Computed values

Crystal, Space group, Theory, Remark, "Energy of mixing ΔE_mix (reference states: ThTlAuSe3 and ThTlAuS3, both in space group Cmcm) [meV atom⁻¹]"
ThTlAuSeS2, "Cmcm, #63", r2SCAN, doubtful: it includes the strain energy of another functional's geometry, 1.452